Ca2AlSi2 [Immm, No. 71]; r2SCAN meta-GGA; imaginary part of the interband dielectric function at 3 eV 13; imaginary part of the interband dielectric function at 5 eV 6.5
SrScBS4 [P21/m]; r2SCAN meta-GGA; enthalpy of formation -1.63 eV per atom
La3Mg2In3 [Immm, No. 71]; r2SCAN meta-GGA; free-carrier plasma frequency 2.13 eV; root mean square (RMS) electron velocity on the Fermi surface 3.12 ×10⁵ m/s; electrical resistivity times electron MFP 37.9 ×10⁻¹⁶ Ω m²; min. plasma freq. 1.94 eV; Drude plasma energy (maximum over directions) 2.34 eV; best-axis ρλ 32.8 ×10⁻¹⁶ Ω m²
Ca2Cu2Sn [Immm]; r2SCAN meta-GGA; C11 118 GPa; C12 45.8 GPa; C13 31.7 GPa; C22 90.1 GPa; C23 41.5 GPa; C33 78.7 GPa